Q: What does r2SCAN with semicore states give for an In atom (bonded to 5 O at 2.04 to 2.38 Å) in InGaZnO4 in the amorphous phase (undefected host, quenched structure no. 8) (remark: such values missed their lab check, which had only other elements; a learned potential made the glass)?
A: The quadrupole coupling C_Q of ¹¹⁵In is -310 MHz.